Calculated properties

fully NH-covered TiN(111), with NH on the N sites that continue the bulk lattice, Ti atom (in I3Ti; bonded to 3 I, and to 3 N of the surface) of the adsorbed product of the step N-H* + TiI4 → N-TiI3* + HI, adsorbed at an areal density of 1.08/nm² by r2SCAN+rVV10 (remark: an idealized termination; the product may have lower forms) => minimum bond distance r_min(Ti–I) 2.75 Å, length of the longest titanium–iodine bond 2.97 Å, shortest Ti(adsorbate)–N(surface) bond length 1.91 Å, maximum Ti–N bond distance to the substrate 2.16 Å, height h above the top non-H atom of the adsorbate-free slab 1.3 Å